Crystal & Space group & Functional & Transverse speed of sound in a polycrystal [km/s] & Elastic Debye temperature [K] \\
\hline
Cu4Na2K2TeSe3 & Cm, monoclinic & PET-OMAD-S+D3(BJ) (machine-learned potential) & 2.398 & 287.7 \\
PbMn3 & P4mm, tetragonal & r2SCAN & 2.089 & 263.5 \\